{"formula": "Rh3 W1", "sg": "P6_3/mmc, No. 194", "xc": "DFT (r2SCAN)", "F_vib(50 K) [meV/atom]": 32, "F_vib(100 K) [meV/atom]": 29, "F_vib(200 K) [meV/atom]": 13, "F_vib(298 K) [meV/atom]": -15, "F_vib(600 K) [meV/atom]": -142, "F_vib(1000 K) [meV/atom]": -370}
{"formula": "Ag3 F7 Mn1", "sg": "Cm, No. 8", "xc": "r2SCAN+U", "F_vib(50 K) [meV/atom]": 38, "F_vib(100 K) [meV/atom]": 34, "F_vib(200 K) [meV/atom]": 15, "F_vib(298 K) [meV/atom]": -13, "F_vib(600 K) [meV/atom]": -142, "F_vib(1000 K) [meV/atom]": -371}
{"formula": "CaRu2As2", "sg": "I4/mmm", "xc": "DFT (r2SCAN)", "F_vib(50 K) [meV/atom]": 33, "F_vib(100 K) [meV/atom]": 30, "F_vib(200 K) [meV/atom]": 14, "F_vib(298 K) [meV/atom]": -14, "F_vib(600 K) [meV/atom]": -141, "F_vib(1000 K) [meV/atom]": -368}
{"formula": "ZnGa2S4", "sg": "P-42m", "xc": "DFT (r2SCAN)", "F_vib(50 K) [meV/atom]": 42, "F_vib(100 K) [meV/atom]": 39, "F_vib(200 K) [meV/atom]": 24, "F_vib(298 K) [meV/atom]": 0.0, "F_vib(600 K) [meV/atom]": -115, "F_vib(1000 K) [meV/atom]": -327}
{"formula": "L12 TiAl3", "sg": "Pm-3m, No. 221", "xc": "DFT (r2SCAN)", "F_vib(50 K) [meV/atom]": 48, "F_vib(100 K) [meV/atom]": 47, "F_vib(200 K) [meV/atom]": 38, "F_vib(298 K) [meV/atom]": 20, "F_vib(600 K) [meV/atom]": -77, "F_vib(1000 K) [meV/atom]": -262}
{"formula": "Ag3 F3 O3 Se1", "sg": "R3, No. 146", "xc": "DFT (r2SCAN)", "F_vib(50 K) [meV/atom]": 43, "F_vib(100 K) [meV/atom]": 38, "F_vib(200 K) [meV/atom]": 18, "F_vib(298 K) [meV/atom]": -11, "F_vib(600 K) [meV/atom]": -142, "F_vib(1000 K) [meV/atom]": -372}
{"formula": "F4 V1", "sg": "P2_1/c, No. 14", "xc": "r2SCAN+U+rVV10", "F_vib(50 K) [meV/atom]": 61, "F_vib(100 K) [meV/atom]": 59, "F_vib(200 K) [meV/atom]": 47, "F_vib(298 K) [meV/atom]": 28, "F_vib(600 K) [meV/atom]": -69, "F_vib(1000 K) [meV/atom]": -253}
{"formula": "Cu1 Gd1 O2", "sg": "R-3m, No. 166", "xc": "DFT (r2SCAN)", "F_vib(50 K) [meV/atom]": 52, "F_vib(100 K) [meV/atom]": 49, "F_vib(200 K) [meV/atom]": 34, "F_vib(298 K) [meV/atom]": 11, "F_vib(600 K) [meV/atom]": -99, "F_vib(1000 K) [meV/atom]": -301}
{"formula": "Hg1 Mg1 Se2", "sg": "Cm, No. 8", "xc": "r2SCAN+rVV10", "F_vib(50 K) [meV/atom]": 25, "F_vib(100 K) [meV/atom]": 17, "F_vib(200 K) [meV/atom]": -10, "F_vib(298 K) [meV/atom]": -49, "F_vib(600 K) [meV/atom]": -210, "F_vib(1000 K) [meV/atom]": -483}
{"formula": "Ba2 Ca1 Cr2 O6", "sg": "I4/mmm, No. 139", "xc": "r2SCAN+U", "F_vib(50 K) [meV/atom]": 55, "F_vib(100 K) [meV/atom]": 53, "F_vib(200 K) [meV/atom]": 43, "F_vib(298 K) [meV/atom]": 24, "F_vib(600 K) [meV/atom]": -72, "F_vib(1000 K) [meV/atom]": -257}
{"formula": "MnO2", "sg": "P42/m", "xc": "r2SCAN+U", "F_vib(50 K) [meV/atom]": 83, "F_vib(100 K) [meV/atom]": 83, "F_vib(200 K) [meV/atom]": 78, "F_vib(298 K) [meV/atom]": 68, "F_vib(600 K) [meV/atom]": 3, "F_vib(1000 K) [meV/atom]": -136}
{"formula": "Be1 Hg1 Se2", "sg": "Pna2_1, No. 33", "xc": "DFT (r2SCAN)", "F_vib(50 K) [meV/atom]": 36, "F_vib(100 K) [meV/atom]": 31, "F_vib(200 K) [meV/atom]": 9, "F_vib(298 K) [meV/atom]": -23, "F_vib(600 K) [meV/atom]": -162, "F_vib(1000 K) [meV/atom]": -405}
{"formula": "Cl3 La3 O6 U1", "sg": "P6_3/m, No. 176", "xc": "DFT (r2SCAN)", "F_vib(50 K) [meV/atom]": 47, "F_vib(100 K) [meV/atom]": 44, "F_vib(200 K) [meV/atom]": 29, "F_vib(298 K) [meV/atom]": 5, "F_vib(600 K) [meV/atom]": -108, "F_vib(1000 K) [meV/atom]": -316}
{"formula": "Mo1 O6 Ti1 V2", "sg": "R3, No. 146", "xc": "r2SCAN+U", "F_vib(50 K) [meV/atom]": 68, "F_vib(100 K) [meV/atom]": 67, "F_vib(200 K) [meV/atom]": 61, "F_vib(298 K) [meV/atom]": 47, "F_vib(600 K) [meV/atom]": -31, "F_vib(1000 K) [meV/atom]": -190}
{"formula": "ScAsO4", "sg": "Cmcm", "xc": "DFT (r2SCAN)", "F_vib(50 K) [meV/atom]": 76, "F_vib(100 K) [meV/atom]": 75, "F_vib(200 K) [meV/atom]": 67, "F_vib(298 K) [meV/atom]": 53, "F_vib(600 K) [meV/atom]": -26, "F_vib(1000 K) [meV/atom]": -185}
{"formula": "F6 Ga1 Mg1", "sg": "Fm-3m, No. 225", "xc": "DFT (r2SCAN)", "F_vib(50 K) [meV/atom]": 48, "F_vib(100 K) [meV/atom]": 45, "F_vib(200 K) [meV/atom]": 30, "F_vib(298 K) [meV/atom]": 7, "F_vib(600 K) [meV/atom]": -105, "F_vib(1000 K) [meV/atom]": -311}